First-principles data

| Formula | Space group | System | Method | Result |
|---|---|---|---|---|
| ordered CrBr1.5Cl1.5 | - | 2D sheet | PBE | calculated band-gap energy 1.81 eV |
| IrPtGe2 | Pmn2_1 | (100) surface plane, 5.5 Å thick | PBEsol | specific surface energy 1.72 J m-2 |